With SG4, we obtain for cubic Ta2RuRh [Fm-3m, #225] a volume of 15.7 Å³ per atom.
Calculations on cubic NaLaAuBi [F-43m, #216] with WC (remark: doubtful: the gap is so narrow that the bands may be inverted) yield a hole mass (harmonic mean over directions) of 0.740 m_e.